Formula & Space group & Case & Theory & Remark & ΔHf [eV atom⁻¹] & experiment \\
\hline
Ag2 Al1 F5 & P4/mmm, tetragonal & - & PET-MAD-S 1.6 (machine-learned potential) & - & -2.5 & - \\
Al2 In1 N5 Sc2 & Cm, monoclinic & - & DFT-PBE & - & -1.0 & - \\
Cu1 O2 Sn1 & P4mm, tetragonal & 2D sheet, layer number N = 1 & SevenNet-l3i5 (machine-learned potential) & doubtful: it includes the strain energy of another functional's geometry & -0.8 & - \\
Ga5 In1 Se1 Te5 & Cm, monoclinic & 2D sheet, layer number N = 1 & DFT (LDA) & doubtful: it includes the strain energy of another functional's geometry & -0.3 & - \\
Al3 As4 In1 & Cc, monoclinic & - & PBE+D3(BJ) & doubtful: it includes the strain energy of another functional's geometry & -0.3 & - \\
Pt12PdAu2 & C2/m & - & DFT-PBEsol & - & 0.0 & - \\
Nb5 V2 & C2/m, monoclinic & - & PET-OMat-S (machine-learned potential) & - & 0.1 & - \\
calcium carbodiimide & R-3m, rhombohedral & - & MACE-MPA-0 (machine-learned potential) & - & -1.0 & formation enthalpy = -0.9084 eV/atom (F5_1, 298 K) \\
Ge2 Ni1 Ru1 & Pmn2_1, orthorhombic & - & DFT-PBEsol & - & -0.3 & - \\
ScGaAl2O6 & R3 & - & DFT (r2SCAN) & - & -3.1 & - \\
N3 Sc2 Y1 & C2/c, monoclinic & - & DFT-PBEsol & - & -2.0 & - \\
CsNaK2Cl4 & Amm2 & - & DFT-PBEsol & - & -1.8 & - \\
Ca1 Co1 Mn1 P2 & I-4m2, tetragonal & - & PET-OMat-S (machine-learned potential) & - & -0.9 & - \\
Mg3 O12 Si4 Zn1 & C2, monoclinic & - & PBE+D3(BJ) & doubtful: it includes the strain energy of another functional's geometry & -2.7 & - \\
Al1 As3 In5 P2 Sb1 & Cm, monoclinic & - & DFT (r2SCAN) & - & -0.4 & - \\
Ge2 Ni1 Pd1 & Pmn2_1, orthorhombic & - & DFT-PBEsol & - & -0.4 & - \\
Ni1 Ru1 Si4 & P4/mmm, tetragonal & - & SevenNet-l3i5 (machine-learned potential) & doubtful: it relaxed to a cell whose proportions differ from the given one's by over 8% & -0.4 & - \\
Ge1 Hf2 O8 Si1 & I-4, tetragonal & - & MACE-MPA-0+D3(BJ) (machine-learned potential) & - & -3.1 & - \\
C2 N1 Nb6 & P312, trigonal & - & DFT-PBEsol & - & -0.8 & - \\
NaLi5CdBr8 & Immm & - & SevenNet-l3i5+D3(BJ) (machine-learned potential) & - & -1.6 & - \\
FeB-type titanium monosilicide & Pnma, orthorhombic & - & DFT (LDA) & doubtful: it includes the strain energy of another functional's geometry & -0.8 & formation enthalpy = -159 kJ/mol, or -0.824 eV/atom \\
NbWS4 & Pm & - & DFT-PBE & doubtful: it includes the strain energy of another functional's geometry & -1.0 & - \\
Ce2 Cu3 Zn1 & Cm, monoclinic & - & DFT-PBEsol & - & -0.1 & - \\
YB12 & Fm-3m & - & DFT (LDA) & doubtful: it includes the strain energy of another functional's geometry & -0.3 & - \\